Computed values

Task: estimate the DFT (r2SCAN) result for a neutral titanium-on-molybdenum antisite defect (TiMo) in Ti2MoBi (P4/mmm) (calculated in a cell of 32 atoms).
Answer: average nearest-neighbor outward relaxation at the defect site 0.025 Å and maximum atomic displacement in the host lattice 0.040 Å

Task: estimate the DFT (r2SCAN) result for a neutral missing scandium atom (VSc) (next to 2 C and 1 O) in Sc8C3O (R-3m) (calculated in a cell of 48 atoms).
Answer: average nearest-neighbor outward relaxation at the defect site 0.200 Å and maximum atomic displacement in the host lattice 0.204 Å

Task: estimate the DFT (r2SCAN) result for a neutral missing antimony atom (VSb) (site 2 of 5) in Ga6PSb5 (Pm) (calculated in a cell of 24 atoms).
Answer: average nearest-neighbor outward relaxation at the defect site -0.130 Å and maximum atomic displacement in the host lattice 0.658 Å

Q: What does DFT (r2SCAN) give for a neutral Mn-on-Sb antisite in LiMnSb (P4/nmm) (24-atom cell)?
A: The average nearest-neighbor outward relaxation at the defect site is -0.033 Å and the maximum atomic displacement in the host lattice is 0.224 Å.